* Mo₂RhAg₅ in Amm2, no. 38: DFT-HSE06 (remark: doubtful: it includes the strain energy of another functional's geometry) energy of formation 0.7 eV/atom
* Pt₃Se₂ in R32, no. 155: rev-vdW-DF2 density of states within about 0.2 eV of the Fermi level 0.393 states/eV per atom, shear modulus (Hill average) 20.28 GPa, Young's modulus (Hill average) 57.76 GPa, elastic constant C11 187.4 GPa, elastic constant C12 122.6 GPa, elastic constant C13 80.40 GPa
* GeTiO₃ in P4mm, no. 99, in the unit cell of GeZrO₃: DFT-HSE06 mean distance to the nearest neighbour 1.939 Å, mean distance from the Ti site to its 5 nearest neighbours 1.984 Å
* Nb₂MoO₈ in Cmm2, no. 35: DFT-HSE06 volume 14 Å³/atom